Computed values

At the r2SCAN+rVV10 level, a sheet of TaSiTe (space group P4/nmm) (2 layers) shows a DOS near E<sub>F</sub> (about ±0.2 eV) of 0.394 states/eV per atom.
At the vdW-DF3-opt2 level, La<sub>2</sub>Mg<sub>2</sub>Sb<sub>2</sub>N (100) (space group I4/mmm, No. 139) (9.1 Å film) (remark: doubtful: it includes the strain energy of another functional's geometry) shows a surface energy σ of 1.07 J m⁻².